Computed values

r2SCAN+rVV10 with HSE06 band edges predicts that a Cmce P (010)/P4mm BaTiO3 (110) junction has a valence offset (film less substrate) of 3.25 eV and a conduction offset (film less substrate) of 0.361 eV.